Simulation summary

According to ωB97M-V//ωB97X-D3(BJ), gaseous BH3(OMe2) (name: (dimethyl ether)trihydridoboron) (remark: the ion is at best metastable) has a B 2p character of the excess-electron orbital in the fragmented anion of 98 % and an excess-electron orbital RMS radius, dissociated anion of 2.4 Å.